Computed values

PET-OMat, by classical dynamics gives Na8Sr3MgNi4F24 (space group P1) (element: Na, temperature: 800, vacancies: 4) (remark: an upper limit) a log₁₀ D*(Na) (value or upper bound, 800 K, 4% Na vacancies, uMLIP MD) of -6.57 cm²/s and a log10 partial ionic conductivity of sodium at 800 K with 4% of Na sites unoccupied (MD with a universal ML force field, value or upper bound) of -1.93 S/cm.